Calculated properties

Crystal  Symmetry  System  Theory  Result
TlInP2  R3m  -  DFT-r2SCAN  lowest optical phonon at the zone centre (negative if imaginary) 44.14 cm⁻¹
MgO2Pb  #129  +1.6% uniaxial strain along [001]  DFT-PBEsol  lowest optical phonon at the zone centre (negative if imaginary) -95.71 cm⁻¹; mean electronic relative permittivity 4.378